Simulation summary

Boltzmann equation in the hybrid HSE06 run on ordered HgTe0.75S0.25 [P-43m], temperature: 300 finished: mean width of the phonons, as a share of their frequency, at 300 K by the Boltzmann equation in HSE06 = 7.92 %, share of the lattice thermal conductivity that is tunnelling between modes at 300 K by the Boltzmann equation in HSE06 = 21.62 %
r2SCAN+U run on C-type FeP3O9, (010) face finished: surface energy = 1.39 J/m2